Computed values

Be-doped InAlP₂ (P-4m2, 1.4×10²¹ cm⁻³, 12.5% of Al sites substituted) (ordered alloy supercell, periodic charge-neutral doping, pristine r2SCAN lattice constants, SOC not included) was studied in TASK on r²SCAN geometries (remark: the same calculation in HSE06 missed its lab check; the band edge that is followed isn't the host's outermost in this method), where its calculated ΔE_g (undoped host, same hole density, jellium background) equals 0.064 eV. GaAs (F-43m) with Hg replacing 1.56% of the Ga atoms (3.4×10²⁰ cm⁻³) (without spin-orbit coupling, periodic arrangement of neutral dopant atoms, undoped bulk r2SCAN cell dimensions) was studied in LAK on r²SCAN geometries (remark: the same calculation in HSE06 missed its lab check), where its calculated ΔE_g (undoped host, same hole density, jellium background) equals 0.000 eV, its absorption-edge upshift ΔE (undoped host + jellium, same hole concentration p) equals 0.281 eV, its m*_h,opt of the undoped host at matched carrier density with jellium compensation equals 0.411 m₀ and its unscreened plasma energy of the undoped host at the same hole concentration with a jellium background equals 1.07 eV. Within HSE06 on r²SCAN geometries, cubic SrTiO₃ (Pm-3m) containing 2.1×10²¹ cm⁻³ substitutional H on O sites (4.17% site fraction) (without spin-orbit coupling, periodic arrangement of neutral dopant atoms, undoped bulk r2SCAN cell dimensions) (remark: this method missed its lab check) is found to have a calculated energy gap change of the dopant-free host with an equal number of excess electrons in a homogeneous neutralizing background of 0.125 eV, an optical effective mass m*_opt of the dopant-free host with as many extra electrons and a uniform neutralizing background of 0.715 m₀ and a Drude plasma frequency of the pristine host with the same electron concentration and a uniform compensating background of 2.01 eV. Within r2SCAN meta-GGA, Tl-doped Si₃Ge (P-4m2, 1.5×10²¹ cm⁻³, 12.5% of Ge sites substituted) (ordered alloy supercell, periodic charge-neutral doping, pristine r2SCAN lattice constants, SOC not included) (remark: the same calculation in HSE06 missed its lab check) is found to have a calculated ΔE_g (undoped host, same hole density, jellium background) of 0.032 eV, a m*_h,opt of the undoped host at matched carrier density with jellium compensation of 0.376 m₀ and an unscreened plasma energy of the undoped host at the same hole concentration with a jellium background of 2.35 eV.